DFT results

ZrGeSi (Fdd2) was studied in PET-MAD-S 1.6 (machine-learned potential), where its energy of formation equals -0.5 eV/atom.
Within rev-vdW-DF2, AlPTe4 (I222) is found to have an energy of formation of 0.0 eV/atom.
magnesium silicon arsenide (MgSiAs$_2$) (Pna2$_1$) was studied in PBE (remark: doubtful: it includes the strain energy of another functional's geometry), where its energy of formation equals -0.3 eV/atom.
ordered TiPtS$_{3.5}$Se$_{0.5}$ (Cm) was studied in PBE, where its energy of formation equals -0.8 eV/atom.
Within PET-MAD-S 1.6+D3(BJ) (machine-learned potential), InGaNAs (P3m1) is found to have an energy of formation of -0.2 eV/atom.
Within PET-OMat-S (machine-learned potential), PtZr (Pm$\bar{3}$m) is found to have an energy of formation of -0.9 eV/atom. When PtZr (Cmcm) is measured, the formation enthalpy is -190 kJ/mol.
Within optB88-vdW, SnGe7Se8 (Cm) is found to have an energy of formation of -0.3 eV/atom.
Within LDA, Pb2HfNbS6 (Pmm2) (remark: doubtful: it includes the strain energy of another functional's geometry) is found to have an energy of formation of -1.0 eV/atom.